First-principles data

Calculations on AlAsTe [Pca21] with DFT (r2SCAN) yield a mean phonon frequency (Al) of 236 cm-1, a mean phonon frequency (As) of 169 cm-1 and a mean phonon frequency (Te) of 115 cm-1. Calculations on In3PO4 [P63] with DFT (r2SCAN) yield a mean phonon frequency (In) of 75 cm-1, a mean phonon frequency (P) of 610 cm-1 and a mean phonon frequency (O) of 448 cm-1. With r2SCAN+rVV10, we obtain for SrBa2I6 [P-62m] a mean phonon frequency (Ba) of 71 cm-1, a mean phonon frequency (Sr) of 89 cm-1 and a mean phonon frequency (I) of 71 cm-1. Calculations on TaSe3 (tantalum triselenide) [P21/m] with r2SCAN+rVV10 yield a mean phonon frequency (Ta) of 139 cm-1 and a mean phonon frequency (Se) of 168 cm-1. Calculations on Ta2Ba4O9 [P63/m] with DFT (r2SCAN) yield a mean phonon frequency (Ba) of 99 cm-1, a mean phonon frequency (Ta) of 177 cm-1 and a mean phonon frequency (O) of 386 cm-1. With r2SCAN+U, we obtain for ZnMn2GaO6 [P1] a mean phonon frequency (Zn) of 177 cm-1, a mean phonon frequency (Mn) of 305 cm-1, a mean phonon frequency (Ga) of 229 cm-1 and a mean phonon frequency (O) of 453 cm-1. With DFT (r2SCAN), we obtain for Ca6Al7O16 [I-43d] a mean phonon frequency (Ca) of 205 cm-1, a mean phonon frequency (Al) of 483 cm-1 and a mean phonon frequency (O) of 450 cm-1. Calculations on tetragonal magnesium cobalt hydride with DFT (r2SCAN) yield a mean phonon frequency (Mg) of 227 cm-1, a mean phonon frequency (Co) of 244 cm-1 and a mean phonon frequency (H) of 1113 cm-1. Calculations on CdAg2GeTe3Se [Cm] with r2SCAN+rVV10 yield a mean phonon frequency of 112 cm-1, a Debye temperature of the mean phonon frequency of 215 K, a widest phonon gap of 41 cm-1, a zero point energy of 20.8 meV/atom and an isochoric specific heat at 298 K of 0.224 J/(g K). Calculations on Bi2MgTiO6 [P1] with DFT (r2SCAN) yield a mean phonon frequency (Bi) of 99 cm-1, a mean phonon frequency (Mg) of 347 cm-1, a mean phonon frequency (Ti) of 344 cm-1 and a mean phonon frequency (O) of 400 cm-1. Calculations on hexagonal yttrium indium oxide [P63cm] with DFT (r2SCAN) yield a mean phonon frequency (Y) of 185 cm-1, a mean phonon frequency (In) of 180 cm-1 and a mean phonon frequency (O) of 414 cm-1. With DFT (r2SCAN), we obtain for PaCsF6 [R-3] a mean phonon frequency (Cs) of 58 cm-1, a mean phonon frequency (Pa) of 126 cm-1 and a mean phonon frequency (F) of 246 cm-1.